Simulation summary

At the r2SCAN meta-GGA level, ZnTe (F-43m) at 6.25% I occupancy of the Te site (1.1×10²¹ I atoms per cm³) (periodic array of neutral dopants, at the undoped r2SCAN+rVV10 lattice, site symmetry -43m) (remark: not checked against measurements) shows a mean radius R1 of the first coordination shell of I of 2.834 Å, an off-site displacement of the iodine atom of 0.00 Å and an avg. NN bond length of the replaced host atom (undoped) of 2.633 Å. According to r²SCAN+rVV10, 2H-WS2 (P63/mmc) with I on 2.08% of the S sites (7.7×10²⁰ cm⁻³) (bulk layered crystal, periodic array of neutral dopants, at the undoped r2SCAN+rVV10 lattice, site symmetry 3m) (remark: not checked against measurements) has a mean radius R1 of the first coordination shell of I of 2.760 Å, an off-site displacement of the iodine atom of 0.42 Å and an avg. NN bond length of the replaced host atom (undoped) of 2.409 Å.